Calculations on NbRuCoTi in F-43m with PBEsol (remark: not the ground state) yield a net spin moment of 0.37 μ_B/atom.

With r2SCAN, we obtain for GdPd2Si2 in I4/mmm a net spin moment of 1.43 μ_B/atom.